Sn3Ge3N8 (Imm2) by MACE-MPA-0 (machine-learned potential) (remark: without LO-TO splitting) -> maximum zone-center phonon frequency (no LO-TO splitting) 724 cm⁻¹
MgZnO<sub>2</sub> (magnesium zinc oxide) (No. 166), biaxially strained by -1.5% in the (0001) plane by PBEsol (remark: without LO-TO splitting) -> maximum zone-center phonon frequency (no LO-TO splitting) 549 cm⁻¹